Simulation summary

Task: estimate the PBEsol result for tetragonal In4PbTe3 [I4/mcm].
Answer: E_f -0.2 eV per atom

Q: What does PBEsol give for monoclinic Ge2N8SiSn3 [C2/m] (+2% uniaxial strain along [001])?
A: The effective mass of electrons is 0.14 m₀.

Q: What does LDA give for Cu2Ag5In3 [Pm] (+3% biaxial strain in the (001) plane)?
A: The DOS near E_F (about ±0.2 eV) is 0.331 states/eV per atom.

Q: What does PBEsol give for tetragonal SiTa [I-4m2]?
A: The mass per unit volume is 10.53 g/cm3, the ⟨d_NN⟩ is 2.520 Å, the length of lattice vector a is 4.839 Å, the lattice constant c is 2.816 Å and the average Ta-site bond length (6 nearest neighbors) is 2.619 Å.